Calculated properties

Ta5VW4 [P4/mmm, No. 123] by DFT (r2SCAN) -> volumetric mass density 16.8 g/cm3
U3Si2C2 [I4/mmm, No. 139] by DFT (r2SCAN) -> volumetric mass density 11.1 g/cm3
CaIn2As2O7 [R32, No. 155] by DFT (r2SCAN) -> volumetric mass density 4.20 g/cm3
YbAs [Fm-3m] by DFT (r2SCAN) -> volumetric mass density 8.54 g/cm3 [experiment: density = 8520 kg/m³, or 8.52 g/cm³ (NaCl structure, single crystal, X-ray lattice constants)]
La2Cu3AuAs4 [P-4m2] by DFT (r2SCAN) -> volumetric mass density 8.32 g/cm3
Sc2ZrCo9 [R-3m] by DFT (r2SCAN) -> volumetric mass density 7.44 g/cm3
Ag6Zn5In [Cmmm] by DFT (r2SCAN) -> volumetric mass density 9.27 g/cm3
Sr4Ru6O18F [I23, No. 197] by DFT (r2SCAN) -> volumetric mass density 5.53 g/cm3
AgVF5 [C2/c] by r2SCAN+U -> volumetric mass density 4.11 g/cm3
C10H8AgN2O10V4 [P-1] by r2SCAN+rVV10 -> volumetric mass density 2.73 g/cm3
Fe2PdAl3 [P4/mmm, No. 123] by DFT (r2SCAN) -> volumetric mass density 6.43 g/cm3
Ca2Zn6Ga [P-3m1, No. 164] by DFT (r2SCAN) (remark: elastically unstable) -> volumetric mass density 5.47 g/cm3
La5AuSe8 [I-4, No. 82] by r2SCAN+rVV10 -> volumetric mass density 6.88 g/cm3
indium metal (In) [R-3m, No. 166] by DFT (r2SCAN) (remark: elastically unstable) -> volumetric mass density 7.24 g/cm3 [experiment: In (distorted fcc, I4/mmm): density = 7.3 g/cm³]
SrCuTe2Se4 [I-42m, No. 121] by r2SCAN+rVV10 -> volumetric mass density 5.76 g/cm3
Mn3Cr(PO4)4 [Pm, No. 6] by r2SCAN+U -> volumetric mass density 3.67 g/cm3